Within r²SCAN+U, VMnF4 (P21/c) (at 300 K) is found to have a phonon frequency at 50% of cumulative κ_lat (grain size 100 nm) of 87 1/cm and a phonon frequency at 90% of cumulative κ_lat (grain size 100 nm) of 206 1/cm.

Within r²SCAN+rVV10, AlLaTe2 (Pm) (at 600 K) is found to have a phonon frequency at 50% of cumulative κ_lat (grain size 100 nm) of 59 1/cm and a phonon frequency at 90% of cumulative κ_lat (grain size 100 nm) of 112 1/cm.

AuCuSe2S2 (P21/m) (at 300 K) was studied in r²SCAN, where its phonon frequency at 50% of cumulative κ_lat (grain size 100 nm) equals 45 1/cm and its phonon frequency at 90% of cumulative κ_lat (grain size 100 nm) equals 84 1/cm.

Within r²SCAN, chalcopyrite MgSiN2 (I-42d) (at 300 K) is found to have a phonon frequency at 50% of cumulative κ_lat (grain size 100 nm) of 189 1/cm and a phonon frequency at 90% of cumulative κ_lat (grain size 100 nm) of 384 1/cm.